First-principles data

* Ti5Ru3 (Im-3m): r²SCAN net magnetization 0.00 μ_B/atom
* F6Hg3S2Si (P-3m1): r2SCAN+rVV10 net magnetization 0.00 μ_B/atom
* RbSbTe2 (R-3m): r²SCAN net magnetization 0.00 μ_B/atom
* NbSb2TiZr2 (P-4m2): PBEsol net magnetization 0.00 μ_B/atom
* AsBiPb (P-3m1): r2SCAN+rVV10 net magnetization 0.00 μ_B/atom
* AsLi2Na (Imm2): r²SCAN net magnetization 0.00 μ_B/atom
* AsHgO3 (P63/mcm): r2SCAN+rVV10 net magnetization 0.00 μ_B/atom
* LaAuOTe (P4/nmm): r²SCAN net magnetization 0.00 μ_B/atom
* Lu2Rh (I4/mmm): r²SCAN net magnetization 0.00 μ_B/atom
* Cu3KTe3 (Pm-3n): r2SCAN+rVV10 net magnetization 0.00 μ_B/atom
* YIrGa (Pnma): r²SCAN net magnetization 0.00 μ_B/atom
* HgI4Li2 (P-4m2): HSE06 net magnetization 0.00 μ_B/atom
* CuHS (R3m): r2SCAN+rVV10 net magnetization 0.00 μ_B/atom
* Co2O4RbSr (I-4): r2SCAN+U net magnetization 0.12 μ_B/atom
* Cs2LiNbS4 (P-1): r2SCAN+rVV10 net magnetization 0.00 μ_B/atom
* Sn3Sr (R-3m): r²SCAN net magnetization 0.00 μ_B/atom
* NaMgBN2 (P4/nmm): r²SCAN net magnetization 0.00 μ_B/atom
* cubic vacancy-ordered double perovskite rubidium hexaiodostannate(IV): r2SCAN+rVV10 net magnetization 0.00 μ_B/atom
* SrMg2N2 (P-3m1): r2SCAN+rVV10 net magnetization 0.00 μ_B/atom
* ZnThN2 (R-3m): r²SCAN net magnetization 0.00 μ_B/atom
* Cu2Rb2Se4Ti (Ibam): r2SCAN+rVV10 net magnetization 0.00 μ_B/atom
* K3RhCl6 (P21/c): r2SCAN+rVV10 net magnetization 0.00 μ_B/atom
* AuCsNa (Cmcm): r²SCAN net magnetization 0.00 μ_B/atom
* zinc-blende HgSe (F-43m): r2SCAN+rVV10 net magnetization 0.00 μ_B/atom
* MgTi2CN2 (Immm): r²SCAN net magnetization 0.00 μ_B/atom
* Ca2Cl6Pb (P-31m): PBEsol net magnetization 0.00 μ_B/atom
* vysotskite (palladium monosulfide): r2SCAN+rVV10 net magnetization 0.00 μ_B/atom
* BaZn2Ge2O7 (Cmcm): r²SCAN net magnetization 0.00 μ_B/atom
* BLaNNi (P4/nmm): r²SCAN net magnetization 0.00 μ_B/atom
* ClISn (Imma): r2SCAN+rVV10 net magnetization 0.00 μ_B/atom
* F2I2O6Sn (P21): r2SCAN+rVV10 net magnetization 0.00 μ_B/atom
* KC2N3 (C2/m): HSE06+D3 net magnetization 0.00 μ_B/atom